DFT results

## orthorhombic KNaNb2O6 [Amm2]
r2SCAN results
ΔHf: -2.75 eV per atom

## rhombohedral Ni2Sn4Te [R-3m]
r2SCAN results
ΔHf: -0.09 eV per atom